crystal, case, theory, remark, anisotropic hyperfine constant b of ⁵³Cr (A∥ = a + 2b) [MHz]
anatase (TiO2), "Cr_Ti, charge 0, spin 1, about C2v symmetry, nucleus: Cr with 6 O at 1.77 to 2.06 Å, part of the defect and with the most spin", r2SCAN on HSE06 geometries, "transition-metal guests' couplings missed their lab check; the orbital term is left out, and may be large; in a test radical the isotropic part was over 25% off the all-electron value", -12.0